When the substitutional Cl-F pair (both on Cu sites) in Cu (space group Fm3̄m) (supercell size: 108 sites) is calculated with RPBE on rescaled r2SCAN geometries (remark: not checked against measurements; the two sharing one site, which wasn't tried, may be lower; only an order of magnitude, with no vibrational entropy), the log₁₀ K_pair at 100 °C (dilute-limit equilibrium ratio of pair concentration to the product of isolated-solute concentrations, all per host atom) is 8.9 and the log₁₀ K_pair at 400 °C (dilute-limit equilibrium ratio of pair concentration to the product of isolated-solute concentrations, all per host atom) is 4.8.